Relaxed structures from a DFT study of CH3CH(CH3)NC(CH3)N adsorbed on Al/Cu-terminated θ-CuAl2(101)

They can include metastable forms and reference structures, such as a clean host or a free molecule. Learned potentials proposed many of the starting structures, and made any amorphous part.

A slab (Al48C5Cu24H10N2), relaxed in rev-vdW-DF2 with the first 30 atoms held:
89
Lattice="12.0884 0 0 -3.0221 11.6434 0 0 0 25" pbc="T T F"
Al 3.979 2.763 6
Al 10.023 2.763 6
Al 0.957 6.644 6
Al 7.001 6.644 6
Al -2.065 10.525 6
Al 3.979 10.525 6
Cu 0 1.254 6.348
Cu 6.044 1.254 6.348
Cu 3.022 5.135 6.348
Cu 9.066 5.135 6.348
Cu 0 9.016 6.348
Cu 6.044 9.016 6.348
Al 0.957 3.626 6.696
Al 7.001 3.626 6.696
Al 3.979 7.507 6.696
Al 10.023 7.507 6.696
Al 0.957 11.388 6.696
Al 7.001 11.388 6.696
Al 2.065 1.235 7.896
Al 8.11 1.235 7.896
Al -0.957 5.116 7.896
Al 5.088 5.116 7.896
Al 2.065 8.997 7.896
Al 8.11 8.997 7.896
Cu 3.022 3.607 8.244
Cu 9.066 3.607 8.244
Cu 0 7.488 8.244
Cu 6.044 7.488 8.244
Cu 3.022 11.369 8.244
Cu 9.066 11.369 8.244
Al 5.071 2.089 8.577
Al 11.115 2.088 8.588
Al 2.033 5.956 8.586
Al 8.082 5.954 8.576
Al -1.008 9.837 8.601
Al 5.06 9.834 8.599
Al 0.973 3.57 9.734
Al 7.013 3.566 9.745
Al 10.04 7.426 9.711
Al 0.957 11.318 9.749
Al 6.977 11.351 9.702
Al 3.974 7.442 9.756
Cu 3.033 2.039 10.121
Cu -0.029 5.891 10.15
Cu 6.014 5.92 10.138
Cu 2.983 9.793 10.143
Cu 9.09 2.034 10.182
Cu 9.004 9.842 10.214
Al 0.972 0.538 10.473
Al 6.945 0.517 10.494
Al 10.044 4.308 10.545
Al 3.954 4.395 10.495
Al 0.947 8.227 10.507
Al 7.016 8.225 10.503
Al 8.064 5.824 11.622
Al -1.003 9.754 11.61
Al 5.022 2.037 11.66
Al 1.988 5.855 11.678
Al 4.978 9.713 11.662
Al 11.125 1.953 11.813
Cu 9.128 8.108 11.942
Cu 3.043 0.425 12.024
Cu 8.848 0.393 12.014
Cu 6.013 4.337 12.027
Cu 2.997 8.164 12.036
Cu 0.02 4.262 12.053
Al 1.766 2.586 12.285
Al 7.684 2.608 12.315
Al -1.354 6.337 12.344
Al 4.659 6.41 12.341
Al 7.649 10.221 12.342
Al 1.637 10.254 12.342
N 10.73 0.49 12.942
C 10.905 0.039 14.209
N 7.824 10.354 14.281
H 7.594 7.671 14.473
H -2.18 8.719 14.935
H 6.131 8.449 15.137
H 0.005 1.519 15.164
C 11.15 0.98 15.345
C 7.197 8.249 15.325
H 10.348 1.735 15.366
C 7.981 9.548 15.489
C 9.464 9.285 15.769
H -2.065 10.226 15.879
H 7.283 7.627 16.227
H 11.207 0.477 16.317
H 7.549 10.109 16.339
H 9.585 8.696 16.691

A slab (Al48C5Cu24H10N2), relaxed in rev-vdW-DF2 with the first 30 atoms held:
89
Lattice="12.0884 0 0 -3.0221 11.6434 0 0 0 25" pbc="T T F"
Al 3.979 2.763 6
Al 10.023 2.763 6
Al 0.957 6.644 6
Al 7.001 6.644 6
Al -2.065 10.525 6
Al 3.979 10.525 6
Cu 0 1.254 6.348
Cu 6.044 1.254 6.348
Cu 3.022 5.135 6.348
Cu 9.066 5.135 6.348
Cu 0 9.016 6.348
Cu 6.044 9.016 6.348
Al 0.957 3.626 6.696
Al 7.001 3.626 6.696
Al 3.979 7.507 6.696
Al 10.023 7.507 6.696
Al 0.957 11.388 6.696
Al 7.001 11.388 6.696
Al 2.065 1.235 7.896
Al 8.11 1.235 7.896
Al -0.957 5.116 7.896
Al 5.088 5.116 7.896
Al 2.065 8.997 7.896
Al 8.11 8.997 7.896
Cu 3.022 3.607 8.244
Cu 9.066 3.607 8.244
Cu 0 7.488 8.244
Cu 6.044 7.488 8.244
Cu 3.022 11.369 8.244
Cu 9.066 11.369 8.244
Al 5.059 2.073 8.597
Al 11.081 2.073 8.604
Al 2.05 5.971 8.577
Al 8.095 5.971 8.587
Al -0.989 9.837 8.586
Al 5.062 9.836 8.576
Al 0.957 3.556 9.748
Al 6.979 3.587 9.704
Al 3.992 7.447 9.746
Al 10.04 7.45 9.735
Al 7.017 11.308 9.715
Al 0.952 11.323 9.757
Cu 2.98 2.03 10.141
Cu 0.011 5.921 10.122
Cu 2.994 9.802 10.138
Cu 9.039 9.77 10.15
Cu 9.004 2.079 10.215
Cu 6.071 5.917 10.178
Al 0.943 0.466 10.509
Al 7.018 0.463 10.504
Al 3.918 4.401 10.491
Al 10.041 4.418 10.471
Al 7.025 8.186 10.546
Al 0.935 8.277 10.496
Al 11.082 1.992 11.624
Al 5.047 9.708 11.619
Al 4.974 1.953 11.651
Al 2 5.921 11.661
Al -1.034 9.735 11.678
Al 8.107 5.819 11.822
Cu 9.128 0.353 11.947
Cu 2.997 0.402 12.035
Cu 0.025 4.306 12.023
Cu 5.829 4.275 11.994
Cu 2.996 8.219 12.028
Cu 9.085 8.138 12.054
Al 1.639 2.492 12.341
Al -1.26 6.461 12.288
Al 4.665 6.485 12.316
Al 7.717 10.224 12.34
Al 1.639 10.293 12.343
Al 7.638 2.436 12.368
N 7.71 4.348 12.946
C 7.749 3.918 14.231
N 7.673 2.59 14.317
H 4.256 11.557 14.556
H 8.95 0.321 15.018
H 5.354 1.482 15.216
H 8.668 5.594 15.165
C 7.899 0.385 15.336
C 7.86 4.877 15.373
H 6.925 5.457 15.444
C 7.472 1.832 15.551
C 6.006 1.92 15.989
H 5.694 2.963 16.144
H 8.111 2.269 16.341
H 8.046 4.383 16.333
H 4.753 11.449 16.262
H 5.849 1.368 16.927

A slab (Al48C5Cu24H10N2), relaxed in rev-vdW-DF2 with the first 30 atoms held:
89
Lattice="12.0884 0 0 -3.0221 11.6434 0 0 0 25" pbc="T T F"
Al 3.979 2.763 6
Al 10.023 2.763 6
Al 0.957 6.644 6
Al 7.001 6.644 6
Al -2.065 10.525 6
Al 3.979 10.525 6
Cu 0 1.254 6.348
Cu 6.044 1.254 6.348
Cu 3.022 5.135 6.348
Cu 9.066 5.135 6.348
Cu 0 9.016 6.348
Cu 6.044 9.016 6.348
Al 0.957 3.626 6.696
Al 7.001 3.626 6.696
Al 3.979 7.507 6.696
Al 10.023 7.507 6.696
Al 0.957 11.388 6.696
Al 7.001 11.388 6.696
Al 2.065 1.235 7.896
Al 8.11 1.235 7.896
Al -0.957 5.116 7.896
Al 5.088 5.116 7.896
Al 2.065 8.997 7.896
Al 8.11 8.997 7.896
Cu 3.022 3.607 8.244
Cu 9.066 3.607 8.244
Cu 0 7.488 8.244
Cu 6.044 7.488 8.244
Cu 3.022 11.369 8.244
Cu 9.066 11.369 8.244
Al 5.066 2.099 8.583
Al 11.117 2.087 8.591
Al 2.041 5.95 8.6
Al 8.093 5.956 8.562
Al -1.01 9.843 8.602
Al 5.052 9.834 8.58
Al 0.969 3.563 9.746
Al 6.998 3.598 9.735
Al 10.054 7.414 9.698
Al 3.961 7.461 9.746
Al 0.968 11.336 9.745
Al 6.92 11.356 9.686
Cu 3.009 2.05 10.121
Cu 9.038 2.068 10.124
Cu 6.04 5.948 10.128
Cu -0.012 5.898 10.152
Cu 3.025 9.815 10.154
Cu 8.966 9.812 10.223
Al 0.941 0.534 10.508
Al 6.926 0.62 10.456
Al 10.091 4.327 10.481
Al 3.956 4.436 10.521
Al 0.948 8.231 10.484
Al 7.088 8.201 10.65
Al -0.958 9.816 11.543
Al 8.136 5.779 11.597
Al 11.042 1.975 11.729
Al 5 2.088 11.686
Al 2.04 5.858 11.697
Al 4.837 9.959 11.891
Cu 3.067 0.453 12.01
Cu 8.931 0.52 11.998
Cu 0.046 4.241 12.038
Cu 9.301 8.081 11.952
Cu 2.917 8.178 12.023
Cu 6.015 4.423 12.052
Al 7.894 10.828 12.208
Al 1.757 2.565 12.328
Al 7.675 2.638 12.33
Al 4.936 6.786 12.253
Al -1.294 6.273 12.397
N 6.083 8.501 12.44
Al 1.658 10.296 12.35
C 6.761 8.691 13.627
N 7.649 9.668 13.754
H 0.345 0.05 14.265
H -1.79 10.144 14.353
H 6.716 6.73 14.467
C 6.418 7.756 14.751
H 5.322 7.741 14.887
C -2.537 10.773 14.861
C 8.238 10.029 15.069
H 10.04 0.164 15.316
H 8.466 9.102 15.618
H 6.888 8.002 15.707
H -2.12 11.081 15.831
C 7.237 10.876 15.86
H 6.286 10.345 16.012
H 7.653 11.134 16.845

A slab (Al48C5Cu24H10N2), relaxed in rev-vdW-DF2 with the first 30 atoms held:
89
Lattice="12.0884 0 0 -3.0221 11.6434 0 0 0 25" pbc="T T F"
Al 3.979 2.763 6
Al 10.023 2.763 6
Al 0.957 6.644 6
Al 7.001 6.644 6
Al -2.065 10.525 6
Al 3.979 10.525 6
Cu 0 1.254 6.348
Cu 6.044 1.254 6.348
Cu 3.022 5.135 6.348
Cu 9.066 5.135 6.348
Cu 0 9.016 6.348
Cu 6.044 9.016 6.348
Al 0.957 3.626 6.696
Al 7.001 3.626 6.696
Al 3.979 7.507 6.696
Al 10.023 7.507 6.696
Al 0.957 11.388 6.696
Al 7.001 11.388 6.696
Al 2.065 1.235 7.896
Al 8.11 1.235 7.896
Al -0.957 5.116 7.896
Al 5.088 5.116 7.896
Al 2.065 8.997 7.896
Al 8.11 8.997 7.896
Cu 3.022 3.607 8.244
Cu 9.066 3.607 8.244
Cu 0 7.488 8.244
Cu 6.044 7.488 8.244
Cu 3.022 11.369 8.244
Cu 9.066 11.369 8.244
Al 5.064 2.069 8.6
Al 11.116 2.075 8.562
Al 2.012 5.962 8.601
Al 8.075 5.953 8.579
Al -0.971 9.849 8.591
Al 5.067 9.861 8.583
Al 0.988 3.533 9.698
Al 6.984 3.58 9.745
Al 3.991 7.454 9.745
Al 9.944 7.475 9.687
Al 0.97 11.325 9.746
Al 6.999 11.359 9.736
Cu 9.063 2.066 10.127
Cu 3.01 9.812 10.121
Cu 9.039 9.829 10.126
Cu 3.011 2.016 10.152
Cu -0.1 5.931 10.223
Cu 6.049 5.934 10.155
Al 1.026 0.444 10.481
Al 6.978 0.554 10.521
Al 3.973 4.349 10.483
Al 0.941 8.296 10.507
Al 6.928 8.38 10.456
Al 10.111 4.319 10.649
Al 2.067 5.935 11.537
Al 11.159 1.898 11.596
Al 5.063 1.977 11.697
Al -1.045 9.735 11.732
Al 5.001 9.849 11.685
Al 7.862 6.075 11.895
Cu 3.07 0.359 12.038
Cu 0.236 4.199 11.951
Cu 5.94 4.296 12.023
Cu 3.069 8.214 12.009
Cu 8.933 8.28 12
Cu 9.039 0.541 12.052
Al -1.172 6.942 12.211
Al 7.958 2.902 12.252
Al 4.68 6.414 12.35
Al 1.757 10.325 12.329
Al 7.676 10.398 12.33
Al 1.729 2.391 12.397
N 9.107 4.615 12.441
C 9.79 4.8 13.626
N -1.403 5.771 13.752
H 1.26 6.186 14.338
H 0.408 7.755 14.25
H 9.758 2.839 14.469
C 9.448 3.862 14.748
C 0.531 6.832 14.848
H 8.351 3.837 14.876
C -0.797 6.117 15.063
H -1.977 7.92 15.327
H -0.584 5.184 15.608
H 9.908 4.114 15.708
H 0.959 7.133 15.815
C -1.774 6.981 15.865
H 9.353 6.47 16.02
H -1.345 7.226 16.848

A slab (Al48C5Cu24H10N2), relaxed in rev-vdW-DF2 with the first 30 atoms held:
89
Lattice="12.0884 0 0 -3.0221 11.6434 0 0 0 25" pbc="T T F"
Al 3.979 2.763 6
Al 10.023 2.763 6
Al 0.957 6.644 6
Al 7.001 6.644 6
Al -2.065 10.525 6
Al 3.979 10.525 6
Cu 0 1.254 6.348
Cu 6.044 1.254 6.348
Cu 3.022 5.135 6.348
Cu 9.066 5.135 6.348
Cu 0 9.016 6.348
Cu 6.044 9.016 6.348
Al 0.957 3.626 6.696
Al 7.001 3.626 6.696
Al 3.979 7.507 6.696
Al 10.023 7.507 6.696
Al 0.957 11.388 6.696
Al 7.001 11.388 6.696
Al 2.065 1.235 7.896
Al 8.11 1.235 7.896
Al -0.957 5.116 7.896
Al 5.088 5.116 7.896
Al 2.065 8.997 7.896
Al 8.11 8.997 7.896
Cu 3.022 3.607 8.244
Cu 9.066 3.607 8.244
Cu 0 7.488 8.244
Cu 6.044 7.488 8.244
Cu 3.022 11.369 8.244
Cu 9.066 11.369 8.244
Al 5.06 2.073 8.597
Al 11.081 2.073 8.604
Al 2.049 5.971 8.577
Al 8.095 5.971 8.586
Al -0.989 9.837 8.587
Al 5.062 9.836 8.576
Al 0.956 3.557 9.748
Al 6.98 3.586 9.705
Al 3.992 7.447 9.746
Al 10.04 7.45 9.735
Al 7.017 11.308 9.715
Al 0.952 11.323 9.756
Cu 2.979 2.03 10.14
Cu 0.009 5.921 10.123
Cu 2.993 9.802 10.138
Cu 9.004 2.079 10.215
Cu 6.071 5.918 10.177
Cu 9.038 9.77 10.15
Al 0.942 0.465 10.509
Al 7.018 0.464 10.505
Al 3.917 4.402 10.49
Al 10.037 4.418 10.473
Al 7.025 8.186 10.547
Al 0.934 8.277 10.496
Al 4.976 1.953 11.647
Al 11.082 1.991 11.626
Al 5.046 9.709 11.619
Al 1.999 5.921 11.661
Al -1.034 9.735 11.678
Al 8.104 5.816 11.827
Cu 9.127 0.353 11.949
Cu 2.997 0.402 12.034
Cu 0.024 4.305 12.023
Cu 5.827 4.275 11.991
Cu 2.995 8.219 12.027
Cu 9.083 8.137 12.055
Al 1.638 2.491 12.341
Al -1.264 6.458 12.29
Al 4.663 6.485 12.315
Al 7.716 10.224 12.341
Al 1.638 10.293 12.343
Al 7.644 2.436 12.372
N 7.703 4.345 12.951
C 7.712 3.918 14.239
N 7.651 2.589 14.324
H 4.375 11.538 14.562
H 9.014 0.399 15.113
H 5.351 1.357 15.107
H 8.57 5.612 15.198
C 7.945 0.405 15.372
C 7.769 4.88 15.381
H 6.821 5.444 15.418
C 7.426 1.827 15.55
C 5.936 1.836 15.908
H 5.56 2.863 16.035
H 7.93 4.392 16.349
H 4.781 11.468 16.295
H 7.995 2.304 16.371
H 5.759 1.284 16.843
